Simulation summary

Calculations on a two-dimensional structure of MoS₂Se₂W with PBEsol (remark: doubtful: the cell and its end members may not have kept one structure) yield a mixing enthalpy ΔH_mix with respect to WSSe and MoSSe in the same 2D structure of -1.999 meV atom⁻¹.